Calculated properties

With r2SCAN-D4//ωB97X-D3(BJ), we obtain for an intermediate along the protonolysis pathway PtF6(g) + HI(g) → PtF5I(g) + HF(g) (triplet, whose only reacting bonds are the old Pt-F and the new H-F) (remark: not checked against measurements; strong spin-orbit coupling is left out) an enthalpy at 298 K with respect to the infinitely separated reactants of -149.8 kJ/mol.